Simulation summary

PdBi2/diamond(001) by r²SCAN => interface energy per unit area 4.39 J/m2
TaPd3/β-Ga2O3(100) by r²SCAN => interface energy per unit area 0.04 J/m2
In/GaN(0001) by r²SCAN => interface energy per unit area 1.00 J/m2
C49-TiSi2/Si(001), with Ca segregated at the interface by r²SCAN => interface energy per unit area 1.34 J/m2